Computed values

r²SCAN gives RhPtSn<sub>4</sub> in P4/mmm, no. 123 a real part of the dielectric constant at a wavelength of 633 nm of 3.1 and an imaginary dielectric function ε<sub>2</sub>(633 nm) of 19. r²SCAN predicts that URu₄B₄ in I4₁/acd, #142 has a real part of the dielectric constant at a wavelength of 633 nm of 7.5 and an imaginary dielectric function ε<sub>2</sub>(633 nm) of 32. r²SCAN gives Mg<sub>14</sub>HfAl in Amm2, no. 38 a real part of the dielectric constant at a wavelength of 633 nm of -25 and an imaginary dielectric function ε<sub>2</sub>(633 nm) of 19. r²SCAN predicts that La<sub>2</sub>Au<sub>3</sub>Al in Fmmm, no. 69 has a real part of the dielectric constant at a wavelength of 633 nm of -8.2 and an imaginary dielectric function ε<sub>2</sub>(633 nm) of 12. r²SCAN predicts that Ti<sub>4</sub>Mo<sub>3</sub>Ir in Pmmm, no. 47 has a real part of the dielectric constant at a wavelength of 633 nm of -2.0 and an imaginary dielectric function ε<sub>2</sub>(633 nm) of 23. r²SCAN gives In<sub>14</sub>SnBi in P4/mmm, no. 123 a real part of the dielectric constant at a wavelength of 633 nm of -39 and an imaginary dielectric function ε<sub>2</sub>(633 nm) of 20. r²SCAN predicts that Ca<sub>2</sub>Ag<sub>4</sub>ZnAl<sub>3</sub> in P-4m2, no. 115 has a real part of the dielectric constant at a wavelength of 633 nm of -17 and an imaginary dielectric function ε<sub>2</sub>(633 nm) of 10. r²SCAN predicts that RhPt<sub>14</sub>Sb in Cmmm, no. 65 has a real part of the dielectric constant at a wavelength of 633 nm of -20 and an imaginary dielectric function ε<sub>2</sub>(633 nm) of 20. r²SCAN gives ErNiAl2 in Cmcm a real part of the dielectric constant at a wavelength of 633 nm of -1.9 and an imaginary dielectric function ε<sub>2</sub>(633 nm) of 20. r²SCAN predicts that LaYGa<sub>2</sub> in P4/mmm, no. 123 has a real part of the dielectric constant at a wavelength of 633 nm of -3.5 and an imaginary dielectric function ε<sub>2</sub>(633 nm) of 30. r²SCAN predicts that CsNa2Si17 in Fd-3m has a real part of the dielectric constant at a wavelength of 633 nm of 7.8 and an imaginary dielectric function ε<sub>2</sub>(633 nm) of 1.6. r²SCAN predicts that Y<sub>2</sub>IrCu in P2<sub>1</sub>/m, no. 11 has a real part of the dielectric constant at a wavelength of 633 nm of 0.47 and an imaginary dielectric function ε<sub>2</sub>(633 nm) of 16. r²SCAN gives Pt<sub>2</sub>CuGe in P4/mmm, no. 123 a real part of the dielectric constant at a wavelength of 633 nm of 4.6 and an imaginary dielectric function ε<sub>2</sub>(633 nm) of 19. r²SCAN predicts that Mg<sub>2</sub>Au<sub>6</sub>Ga in P4<sub>2</sub>/mnm, no. 136 has a real part of the dielectric constant at a wavelength of 633 nm of -21 and an imaginary dielectric function ε<sub>2</sub>(633 nm) of 14. r²SCAN predicts that Pt<sub>4</sub>B<sub>3</sub> in C2/c, no. 15 has a real part of the dielectric constant at a wavelength of 633 nm of -2.3 and an imaginary dielectric function ε<sub>2</sub>(633 nm) of 22. r²SCAN gives Ag<sub>5</sub>Ga in C2/m, no. 12 a real part of the dielectric constant at a wavelength of 633 nm of -18 and an imaginary dielectric function ε<sub>2</sub>(633 nm) of 8.8. r²SCAN gives Y3Zn9Si2 in Immm a real part of the dielectric constant at a wavelength of 633 nm of 0.82 and an imaginary dielectric function ε<sub>2</sub>(633 nm) of 24. r²SCAN gives YScMgGa in F-43m a real part of the dielectric constant at a wavelength of 633 nm of -0.16 and an imaginary dielectric function ε<sub>2</sub>(633 nm) of 26. r²SCAN gives Cu<sub>4</sub>Au<sub>3</sub> in Immm, no. 71 a real part of the dielectric constant at a wavelength of 633 nm of -9.8 and an imaginary dielectric function ε<sub>2</sub>(633 nm) of 8.7. r²SCAN gives ScPtSn in P-62m, no. 189 a real part of the dielectric constant at a wavelength of 633 nm of 12 and an imaginary dielectric function ε<sub>2</sub>(633 nm) of 20. r²SCAN gives RuIr in Pmma, no. 51 a real part of the dielectric constant at a wavelength of 633 nm of 3.4 and an imaginary dielectric function ε<sub>2</sub>(633 nm) of 38. r²SCAN predicts that K2NiF4-type Ba<sub>2</sub>RuO<sub>4</sub> has a real part of the dielectric constant at a wavelength of 633 nm of 5.6 and an imaginary dielectric function ε<sub>2</sub>(633 nm) of 0.66. r²SCAN gives LaMgAuZn<sub>2</sub> in Imm2, no. 44 a real part of the dielectric constant at a wavelength of 633 nm of -8.4 and an imaginary dielectric function ε<sub>2</sub>(633 nm) of 15. r2SCAN+rVV10 predicts that Ba2Sb in I4/mmm has a real part of the dielectric constant at a wavelength of 633 nm of 11 and an imaginary dielectric function ε<sub>2</sub>(633 nm) of 6.6. r²SCAN gives YAl<sub>2</sub> (yttrium dialuminide) in P6<sub>3</sub>/mmc, no. 194 a real part of the dielectric constant at a wavelength of 633 nm of 4.1 and an imaginary dielectric function ε<sub>2</sub>(633 nm) of 32. r²SCAN gives Y<sub>3</sub>CuAl<sub>3</sub>Sn<sub>2</sub> in P-62m, no. 189 a real part of the dielectric constant at a wavelength of 633 nm of 3.2 and an imaginary dielectric function ε<sub>2</sub>(633 nm) of 26. r²SCAN gives ZrFePt2 in P4/mmm a real part of the dielectric constant at a wavelength of 633 nm of 8.6 and an imaginary dielectric function ε<sub>2</sub>(633 nm) of 33. r²SCAN predicts that LaPt<sub>2</sub>B<sub>2</sub>C (lanthanum platinum borocarbide) in I4/mmm, no. 139 has a real part of the dielectric constant at a wavelength of 633 nm of 3.8 and an imaginary dielectric function ε<sub>2</sub>(633 nm) of 14. r2SCAN+rVV10 gives Ba<sub>5</sub>Se<sub>4</sub>Br in Immm, no. 71 a real part of the dielectric constant at a wavelength of 633 nm of 3.1 and an imaginary dielectric function ε<sub>2</sub>(633 nm) of 0.12. r²SCAN gives LaMg<sub>5</sub> in P6/mmm, no. 191 a real part of the dielectric constant at a wavelength of 633 nm of -13 and an imaginary dielectric function ε<sub>2</sub>(633 nm) of 17. r²SCAN predicts that Li<sub>3</sub>CuP<sub>3</sub> in C2/m, no. 12 has a real part of the dielectric constant at a wavelength of 633 nm of 7.9 and an imaginary dielectric function ε<sub>2</sub>(633 nm) of 4.4. r²SCAN predicts that VCoRu2 in P4/mmm has a real part of the dielectric constant at a wavelength of 633 nm of -11 and an imaginary dielectric function ε<sub>2</sub>(633 nm) of 55.